Calculated properties

compound; space group; theory; remark; net magnetic moment μ [μB per atom]
ZnAl3As3I2; C222_1, no. 20; r2SCAN+rVV10; -; 0.00
InCl3; C2/m, no. 12; r2SCAN+rVV10; -; 0.00
InAlSiSe4; I222, no. 23; HSE06 hybrid DFT; -; 0.00
L12 YPt3; Pm-3m, no. 221; DFT (PBE); -; 0.00
ZrTi2Ga; Amm2; r2SCAN meta-GGA; the magnetic order is undecided; 0.17
Rb3BiZrO6; C2; r2SCAN+rVV10; -; 0.00
Ba2Br4·H2O; Pmm2, no. 25; r2SCAN meta-GGA; -; 0.00
ThSb2Te; Cmcm; r2SCAN+rVV10; -; 0.00
Ag2MgBr4; Fd-3m; DFT (PBEsol); -; 0.00
CsCl-type LaZn; Pm-3m, no. 221; r2SCAN meta-GGA; -; 0.00
ThAl2; Fd-3m; r2SCAN meta-GGA; -; 0.00
RbH; Pm-3m, no. 221; r2SCAN+rVV10; -; 0.00
Mg4Ti3C2; R-3m, no. 166; r2SCAN meta-GGA; -; 0.00
HgTh(AsO4)2; I-4, no. 82; r2SCAN+rVV10; -; 0.00
Na2ZrI6; R-3, no. 148; r2SCAN+rVV10; -; 0.00
normal spinel MgGa2O4; -; r2SCAN meta-GGA; -; 0.00
LiSrBr2Cl; Pnma, no. 62; r2SCAN+rVV10; -; 0.00
KLuTiO4; Pnma; r2SCAN meta-GGA; -; 0.00
Cu2HgS2; C2/m; r2SCAN meta-GGA; -; 0.00
ZrSe3; P2_1/m, no. 11; r2SCAN+D4; -; 0.00
LaPd3Se4; Pm-3n, no. 223; r2SCAN+rVV10; -; 0.00
SmCdSn; P6_3/mmc, no. 194; r2SCAN meta-GGA; 4f moments left out; 0.00
NaBiF6; R-3, no. 148; r2SCAN+rVV10; -; 0.00
InGaSiTe4; I-4, no. 82; r2SCAN meta-GGA; -; 0.00
NaYTe2; R-3m, no. 166; r2SCAN+rVV10; -; 0.00
Ba2PtH6; Cmce, no. 64; r2SCAN meta-GGA; -; 0.00
montroydite (HgO); Pnma; r2SCAN meta-GGA; -; 0.00
BaLaNi2N2; Pmn2_1, no. 31; r2SCAN meta-GGA; -; 0.00
TiO2; Pmmn, no. 59; HSE06+D3; -; 0.00
Li3SbSe4; P-43m, no. 215; r2SCAN+rVV10; -; 0.00
Cd(IO3)2; Aea2; r2SCAN+rVV10; -; 0.00
LiAl3Ti2O9; P-3, no. 147; r2SCAN meta-GGA; -; 0.00